DFT results

crystal	system	functional	remark	²H quadrupole coupling constant C_Q [MHz]	EFG asymmetry parameter η
low-density amorphous InGaZnO4 (5.53 g/cm³)	H atom (neighbours Ga at 1.65 Å (which has 3 O), In at 2.27 Å (5 O); nearest O at 2.57 and 2.78 Å) at an O vacancy holding one H (charge +1; as H on metal; the missing O was bonded to 2 In, 1 Ga and 1 Zn; nearest metals Ga at 1.8 Å, In at 2.2 Å, In at 2.6 Å, Zn at 3.6 Å and Zn at 3.7 Å)	r2SCAN meta-GGA	such values missed their lab check, which had only other elements; a learned potential made the glass; includes a lasting rearrangement of the glass	0.050	0.23